Task: estimate the HSEsol+SOC result for the (10-10) surface of Ti6Bi2P (P-62m) (18.8 Å thick film).
Answer: average DOS within approximately ±0.2 eV of the Fermi level 0.530 states/eV per atom

Q: What does LDA give for Sn-site In in SnHg3Se4 (I-42m) (1 out of 4)?
A: The ΔE_sub is -0.73 eV.

Q: What does LDA give for HfAuCuZn (F-43m) (remark: doubtful: it includes the strain energy of another functional's geometry)?
A: The ΔE_f is -0.35 eV/atom.

Task: estimate the sX-LDA result for a sheet of Mo2S3Te (Pmc21) (2 layers) (remark: doubtful).
Answer: EA 5.71 eV